First-principles data

A substitutional W impurity at the Hf site next to a substitutional Ca impurity at the Hf site in m-HfO2 (charge -2, spin 1, about C1 symmetry, nucleus: O with 1 W at 1.97 Å, 1 Hf at 2.00 Å and 1 Ca at 2.34 Å, 1.97 Å from the atom with the most spin) was studied in DD-PBE0 on HSE06 geometries, where its isotropic part of the ¹⁷O hyperfine tensor equals 0.77 MHz, its anisotropic ¹⁷O hyperfine coupling constant b (A∥ = a + 2b) equals -2.87 MHz, its electric quadrupole interaction constant eQV_zz/h of O-17 equals -2.81 MHz and its N↑ − N↓ in the atom's Voronoi cell equals 0.070 electrons.
Within DFT-HSE06, a substitutional Cr impurity at the Zr site in baddeleyite (ZrO2) (charge -2, spin 2, about C1 symmetry, nucleus: O with 3 Zr at 2.07 to 2.16 Å, 2.78 Å from the atom with the most spin) is found to have an isotropic part of the ¹⁷O hyperfine tensor of -4.35 MHz, an anisotropic ¹⁷O hyperfine coupling constant b (A∥ = a + 2b) of -0.72 MHz, an electric quadrupole interaction constant eQV_zz/h of O-17 of -0.66 MHz, an electric field gradient asymmetry parameter of 0.68, a N↑ − N↓ in the atom's Voronoi cell of 0.021 electrons and a s-projected spin magnetization within the atom's PAW sphere of 0.002 electrons.
Pt on Hf's site in HfZrO4 [Pc] (polar orthorhombic phase, Hf and Zr in alternate (001) planes, charge -1, spin 1/2, about C1 symmetry, nucleus: O with 2 Zr at 1.99 to 2.09 Å and 1 Pt at 2.20 Å, 2.2 Å from the atom with the most spin) was studied in PBEsol on HSE06 geometries, where its isotropic part of the ¹⁷O hyperfine tensor equals -83.4 MHz, its anisotropic ¹⁷O hyperfine coupling constant b (A∥ = a + 2b) equals -31.8 MHz, its electric quadrupole interaction constant eQV_zz/h of O-17 equals -4.32 MHz and its N↑ − N↓ in the atom's Voronoi cell equals 0.205 electrons.
A substitutional Mg impurity at the Si site next to a substitutional Hf impurity at the Si site in α-quartz SiO2 (charge -1, spin 1/2, about C1 symmetry, nucleus: O with 1 Si at 1.58 Å and 1 Mg at 1.88 Å, 2.41 Å from the atom with the most spin) was studied in r2SCAN on HSE06 geometries (remark: HSE06, which gave the structure, may spread the hole too far; in a test radical the isotropic part was over 25% off the all-electron value), where its isotropic part of the ¹⁷O hyperfine tensor equals -52.5 MHz and its anisotropic ¹⁷O hyperfine coupling constant b (A∥ = a + 2b) equals -36.0 MHz.